DFT results

We ran PBEsol on P solute at a Σ17 [001](410) symmetric tilt GB in fcc Cu (one solute per 0.79 nm² of boundary area) (remark: only its sign in r2SCAN was checked against measurements) and found that its free-surface minus interface segregation energy per solute atom (Rice-Wang, negative = embrittling), with the most stable site on either fracture surface is -0.72 eV.

When C at the Σ9 symmetric tilt boundary with GB plane (221) and tilt axis [1-10] in bcc Mo (one solute per 0.89 nm² of boundary area) is calculated with RPBE (remark: only its sign in r2SCAN was checked against measurements), the ΔW_sep per solute atom (Rice-Wang), as-cleaved solute site, negative for embrittlement is 0.55 eV.